- single adatom of W on Cu(100) with one quarter of its top-layer sites taken by Ti: GGA-PBEsol (remark: the added element's arrangement is assumed) shortest interatomic distance to Cu at the top of the lowest hopping barrier 2.34 Å, Δz from the clean surface's topmost atom, at the saddle point of the hop with the lowest activation energy 1.29 Å, Bader charge at the saddle point of the lowest-barrier hop -0.37 e, absolute Hirshfeld spin moment of the adatom at the saddle point of the easiest hop 0.03 μB